Simulation summary

polar o-phase (Pca21) Hf0.5Zr0.5O2 (011) film with 4 layers of metal ions and vacuum on both sides, polar c axis, layer-by-layer Hf/Zr ordering, coverage of 3 H2O on each face with 1 H⁺ relocated from the positive to the negative face, both per 37 Å²; LDA on r²SCAN+rVV10 geometries (remark: not checked against measurements); surface energy per unit area (mean of both faces, relative to the crystal and free H2O at 0 K) -0.54 J/m2; relative energy ΔE taking the bulk m-phase (P21/c) and isolated H2O at 0 K as zero -273.0 meV per cation